Calculations on Ti on the Al site of an amorphous Al2O3 film stacked between Ru(0001) electrodes (2.3 Å from the outermost atomic plane of the electrode at interface 1, coordinated by 3 O and 2 Ru, 10.5×10¹³ cm⁻²) with HSE06 (remark: one site in one model; another form of the defect shifts it differently; run without spin; only its sign was checked against measurements) yield an electron barrier shift (positive for an increase in effective work function) of -0.18 eV.

Calculations on Nb on Hf's site in a stack of amorphous HfO2 between TiN(001) electrodes (2.1 Å from the electrode's outer plane at interface 1, at a site bonded to 1 N + 5 O, 8.6×10¹³ per cm²) with r²SCAN (remark: one site in one model; only its sign was checked against measurements) yield an electron barrier shift (positive for an increase in effective work function) of 0.10 eV.